Simulation summary

At the HSE06 hybrid DFT level, Cu on Zn's site next to a vacancy of Zn in wurtzite ZnO [P63mc] (charge -1, spin 1, about Cs symmetry, nucleus: Zn with 4 O at 1.96 to 2.01 Å, 3.28 Å from the atom with the most spin, mean of 2 alike) shows a quadrupole coupling eQVzz/h of ⁶⁷Zn of 6.91 MHz, a field-gradient asymmetry η of 0.42, a net spin on the atom (in its Voronoi cell) of 0.001 electrons, a net s spin on the atom (in its PAW sphere) of -0.001 electrons, a net p spin on the atom (in its PAW sphere) of -0.001 electrons and a net d spin on the atom (in its PAW sphere) of 0.003 electrons.